AlB4Mn2Mo (space group Pmmm, orthorhombic) was studied in DFT-LDA, where its DOS near EF (about ±0.2 eV) equals 0.555 states/eV per atom, its spin polarization ratio near the Fermi energy equals 26.32 % and its largest atomic spin magnetic moment equals 0.919 μ_B.
Within r2SCAN+rVV10, Mo2Se8TiW (space group Imm2, orthorhombic) is found to have a volumetric mass density of 6.946 g/cm3, a mean nearest-neighbor separation of 2.533 angstrom, an a of 3.337 angstrom, a cell parameter along the b axis of 25.96 angstrom, a cell parameter along the c axis of 5.827 angstrom and an avg. NN distance at the Se site (3 neighbors) of 2.541 angstrom.
Within DFT-LDA, CuNi3Rh6Ru6 (space group Fmm2, orthorhombic) is found to have a DOS near EF (about ±0.4 eV) of 1.333 states/eV per atom.
Within GGA-PBEsol, BaAg2AlTe4 (space group I-42m) (on the lattice of BaAg2AlSe4) is found to have a DOS near EF (about ±0.2 eV) of 0.298 states/eV per atom.